According to r²SCAN ΔSCF on r²SCAN+rVV10 geometries, a surface Hf atom (bonded to 4 O and 2 F, and to O of the adsorbate; 1.0 Å below the adsorbate-free surface's top heavy atom) beside intact adsorbed RuO4 on monoclinic HfO₂(001) after fluorination, with 7.6 F atoms/nm² in bridge sites (surface coverage 0.95 nm⁻²) (remark: its lab check passed, but had no case like this; one of several forms of this termination; the surface is metastable, as it has a lower form; less sure for a transition metal in a compound) has a Hf 4f7/2 core-level shift with respect to the substrate line of 0.14 eV, an initial-state Hf 4f7/2 chemical shift referenced to the substrate signal of -0.11 eV and a relaxation contribution to the Hf 4f7/2 chemical shift with respect to the substrate peak of 0.25 eV.